DFT results

Compound  System  Functional  Remark  Ti 2p3/2 binding energy (referenced to the vacuum level of the adsorbate-free surface, calibrated to one measured line) [eV]
hydroxylated anatase TiO2(001) at a terminal OH coverage of 4.7 nm⁻²  surface Ti atom (bonded to 5 O, and to N of the adsorbate; 1.5 Å below the adsorbate-free surface's top heavy atom; one of 2 alike) beside intact adsorbed Hf(NMe2)4, at a coverage of 0.78/nm²  PBEsol ΔSCF on r2SCAN+rVV10 geometries  its lab check passed, but had no case like this; the real surface's full reconstruction is left out; its calibration, in a metal, may not carry over; at best metastable, as a reacted form is lower; less sure, as electrons probably drifted into a level that the hole pulls down; less sure for a transition metal in a compound  462.72